Fe$_6$GaGe [P$\bar{6}$m2], (0001) plane strained biaxially by -1% by r²SCAN → magnetic moment 1.86 μB/atom
HfTi2Cr2N5 [R3m], +0.8% biaxial strain in the (0001) plane by GGA-PBEsol → magnetic moment 0.48 μB/atom